Formula, Case, Theory, Remark, Result
aminated m-HfO2(001) (3.8 μ-NH2 and 3.8 μ-OH per nm²), "reaction Ru(tmm)(CO)3 → Ru(tmm)(CO)2* + CO (Ru(tmm)(CO)3 = tricarbonyl(trimethylenemethane)ruthenium), 1.06 nm² supercell", optB88-vdW//r2SCAN+rVV10, "r2SCAN+rVV10 missed its lab check on barriers; a lower path may exist; a lower, reacted state exists; the slab has a lower form", energy barrier with respect to the adsorbed state 1.58 eV
"TiN (100), bare", "tricarbonyl(trimethylenemethane)ruthenium adsorbed on a full inhibitor layer of 1,3-dimethylimidazol-2-ylidene (bound by IMe → C5H7N2* + ½ H2; 3.4 per nm²), 1.78 nm² supercell", transition-state theory on optB88-vdW//r2SCAN+rVV10, not checked against measurements; its electronic state is in doubt; with estimated vibrations, Arrhenius activation energy for molecular desorption (250 °C) 0.76 eV; base-10 logarithm of the rate constant for desorption of the intact molecule in s⁻¹ at 150 °C 8.4; base-10 logarithm of the rate constant for desorption of the intact molecule in s⁻¹ at 250 °C 10.2; base-10 logarithm of the rate constant for desorption of the intact molecule in s⁻¹ at 350 °C 11.4
pristine Ru(0001), "reaction HfCp2Me2 → C12H15Hf* + H* (by C-H scission; HfCp2Me2 = bis(cyclopentadienyl)dimethylhafnium) at a full inhibitor layer of acetylacetone (enol) (bound by Hacac → C5H7O2* + ½ H2; 2.5 per nm²), 1.57 nm² supercell", rev-vdW-DF2//r2SCAN+rVV10, "not checked against measurements; the inhibitors move aside, over an unknown barrier", "apparent activation energy relative to the separated reactants 0.88 eV; energy barrier with respect to the adsorbed state 1.68 eV; increase in TS energy caused by the inhibitor, relative to the uninhibited surface, each at its best site 1.91 eV; energy of the adsorbed products relative to the separated reactants 0.32 eV"
amorphous TiO2 with 4.1 OH per nm² after the reaction O-H* + MoO2(acac)2 → O-MoO2(acac)* + Hacac, "reaction MoO2(acac)* + H2 → (MoO2(acac)·H2)* (with its H-H bond parted), 1.46 nm² supercell", HSE06-D3(BJ)//r2SCAN+rVV10, not checked against measurements; one patch of a glass that a learned potential made; the precursor's own reaction is doubtful, energy barrier with respect to the adsorbed state 2.17 eV; apparent activation energy relative to the separated reactants 2.03 eV